Relaxed structures from a DFT study of the reaction Si-O + NH3 → Si-NH2 + H-O of one molecule with one Si-O bond in amorphous SiOₓ with x = 1.5 (modelled as Si44O66)

They can include metastable forms, forms that only their symmetry keeps from distorting, and reference structures, such as a clean host or a free molecule. Many lattices were held, and may come from another functional. Learned potentials proposed many of the starting structures, and made any amorphous part.

A cell of the film with the gas or its products, at a minimum along the reaction's path (3 H, 1 N, 66 O and 44 Si atoms), relaxed in r2SCAN+rVV10:
114
Lattice="12.0841 -0.2065 0.1246 -0.2069 12.0452 -0.0414 0.1246 -0.0413 11.9298" pbc="T T T"
Si 6.702 8.332 0.142
O 4.658 4.889 0.315
Si 4.087 3.383 0.488
Si 9.44 11.375 0.58
O 10.375 3.899 0.782
Si 3.338 8.505 0.799
O 2.512 3.486 0.859
Si 8.834 8.316 1.012
O 9.429 9.83 1.049
Si 0.722 7.25 1.16
O 1.03 5.669 1.28
O 1.964 8.189 1.603
O 4.907 2.601 1.654
O 9.342 0.303 1.843
Si 1.563 4.268 1.919
Si 5.327 8.62 1.937
O 0.288 3.307 2.212
O 11.565 7.412 2.247
Si 10.747 3.328 2.287
O 8.963 7.744 2.53
O 5.676 10.064 2.619
O 5.928 4.689 2.765
O 5.769 7.379 2.931
Si 9.93 1.241 3.011
Si 5.583 3.102 3.073
O 3.609 6.084 3.34
Si 10.311 7.196 3.267
O 3.653 11.703 3.348
Si 5.232 5.96 3.51
Si 5.116 11.091 3.708
O 11.007 0.362 3.847
Si 2.596 4.868 3.861
O 6.395 0.215 3.989
O 8.675 1.579 3.974
Si 10.257 4.988 3.958
Si 7.069 1.7 4.215
O 1.132 11.689 4.175
O 2.761 1.859 4.358
Si 2.801 0.259 4.476
O 10.583 8.072 4.607
Si 3.801 3.102 4.661
O 11.619 5.095 4.858
Si 11.762 11.805 4.945
O 9.062 4.631 5.041
O 5.536 5.6 5.056
O 4.878 10.229 5.079
H 7.192 7.83 5.225
H 5.788 8.717 5.361
Si 0.946 5.036 5.465
H 5.732 6.446 5.541
O 11.189 10.439 5.581
N 6.34 7.961 5.764
O 3.126 11.934 5.943
O 0.083 1.057 6.031
Si 10.75 8.923 5.967
O 0.835 3.599 6.23
O 4.06 3.178 6.276
O 10.359 2.751 6.39
Si 9.046 3.732 6.414
Si 7.161 2.353 6.495
O 1.193 6.197 6.545
Si 4.283 10.911 6.459
Si 11.842 2.277 6.831
O 8.007 10.627 6.83
O 11.899 8.241 6.926
O 5.543 11.714 7.083
O 2.472 8.357 7.187
O 7.866 1.129 7.389
Si 1.068 7.567 7.363
Si 6.353 7.708 7.443
Si 8.891 9.338 7.364
Si 5.115 3.011 7.507
Si 7.069 11.706 7.617
O 9.196 4.672 7.741
O 6.295 6.125 7.732
Si 3.641 9.232 7.897
O 7.783 8.262 7.961
O 5.041 8.408 8.098
O 11.959 2.062 8.422
O 4.497 1.89 8.544
Si 5.78 4.921 8.7
O 0.912 7.163 8.92
O 7.027 11.39 9.196
Si 8.711 4.796 9.289
O 3.083 9.719 9.324
O 7.148 4.377 9.449
Si 9.751 9.563 9.455
O 11.147 10.441 9.566
Si 0.5 1.771 9.707
O 2.114 1.999 9.705
O 8.884 6.349 9.695
O 4.735 5.59 9.762
Si 3.675 1.599 9.909
O 9.628 3.851 10.238
Si 0.008 6.809 10.212
Si 9.974 7.395 10.305
Si 7.832 10.559 10.328
O 3.791 0.04 10.357
Si 2.842 10.669 10.607
Si 11.947 11.447 10.56
O 11.963 5.008 10.67
O 1.266 10.942 10.83
O 6.769 9.475 10.928
O 4.35 2.518 11.047
O 11.834 2.459 10.965
Si 10.97 3.809 11.15
Si 4.891 6.135 11.278
O 6.35 6.85 11.427
O 0.649 7.54 11.517
O 8.349 11.605 11.464
O 3.748 7.226 11.664
O 3.391 9.878 11.906
O 11.028 11.64 11.894
O 9.84 7.332 11.954

A cell of the film after the reaction (3 H, 1 N, 66 O and 44 Si atoms), relaxed in r2SCAN+rVV10:
114
Lattice="12.0841 -0.2065 0.1246 -0.2069 12.0452 -0.0414 0.1246 -0.0413 11.9298" pbc="T T T"
Si 6.692 8.317 0.143
O 4.672 4.864 0.209
Si 4.129 3.376 0.512
Si 9.459 11.337 0.544
Si 3.336 8.505 0.818
O 10.549 3.935 0.858
O 2.593 3.497 1.016
Si 8.815 8.319 1.039
Si 0.744 7.237 1.179
O 9.343 9.854 1.172
O 1.099 5.669 1.279
O 5.034 2.639 1.637
O 9.53 0.42 1.697
O 1.992 8.147 1.659
Si 1.693 4.367 2.045
Si 5.346 8.608 1.955
O 11.566 7.373 2.237
O 0.424 3.417 2.434
Si 10.88 3.376 2.381
O 8.966 7.688 2.529
O 5.717 10.083 2.575
O 5.621 4.856 2.767
Si 9.996 1.281 2.975
O 5.798 7.39 2.95
Si 5.574 3.243 3.086
Si 10.325 7.193 3.279
O 3.657 11.638 3.326
Si 5.17 11.135 3.652
O 8.674 1.621 3.841
O 6.376 0.332 3.852
O 10.977 0.337 3.861
Si 5.423 6.083 3.897
Si 10.308 5.014 4.035
Si 2.697 4.935 4.051
O 3.777 6.187 4.101
O 1.129 11.675 4.124
Si 7.083 1.798 4.151
Si 2.809 0.205 4.448
O 2.785 1.807 4.365
O 10.65 8.135 4.56
Si 3.813 3.048 4.683
O 11.662 5.161 4.942
Si 11.779 11.81 4.931
O 6.23 5.118 4.992
O 9.118 4.652 5.111
H 5.78 8.443 5.053
O 5.049 10.295 5.056
H 4.465 7.643 5.539
N 5.487 7.571 5.5
Si 0.971 5.032 5.553
O 11.232 10.463 5.62
H 6.309 5.388 5.919
Si 10.791 8.941 5.947
O 3.122 11.835 5.91
O 0.139 1.071 5.999
O 4.077 3.12 6.308
O 0.82 3.602 6.314
O 10.353 2.703 6.362
Si 9.063 3.709 6.446
Si 4.348 10.893 6.419
Si 7.177 2.325 6.475
O 1.237 6.177 6.652
Si 11.831 2.254 6.835
O 7.951 10.583 6.809
O 11.927 8.238 6.913
Si 6.134 7.504 7.125
O 7.656 8.025 7.11
O 5.532 11.763 7.099
O 2.511 8.361 7.184
Si 8.794 9.212 7.182
O 7.91 1.095 7.347
Si 1.093 7.586 7.389
Si 5.11 2.902 7.55
O 6.169 5.945 7.551
Si 7.069 11.698 7.603
O 9.238 4.595 7.811
Si 3.723 9.203 7.871
O 5.104 8.327 8.069
O 11.883 2.016 8.423
O 4.45 1.812 8.586
Si 5.744 4.844 8.708
O 0.929 7.245 8.96
O 7.013 11.398 9.187
Si 8.718 4.807 9.335
Si 9.616 9.478 9.344
O 3.26 9.675 9.325
O 10.972 10.454 9.293
O 7.144 4.413 9.457
Si 0.432 1.716 9.698
O 2.045 1.961 9.709
O 4.744 5.656 9.704
O 8.864 6.389 9.658
Si 3.601 1.557 9.946
Si 0.028 6.806 10.23
Si 9.983 7.395 10.303
Si 7.792 10.538 10.313
O 3.682 0.007 10.415
O 9.614 3.933 10.369
Si 11.863 11.325 10.357
O 1.177 10.752 10.513
O 12.014 4.99 10.65
Si 2.787 10.598 10.557
O 6.733 9.457 10.92
O 11.776 2.41 10.962
O 4.272 2.473 11.085
Si 11.015 3.817 11.197
Si 4.902 6.148 11.247
O 6.368 6.841 11.404
O 0.661 7.533 11.541
O 8.345 11.558 11.452
O 3.769 7.236 11.673
O 11.021 11.388 11.747
O 9.845 7.389 11.947
O 3.246 9.858 11.918
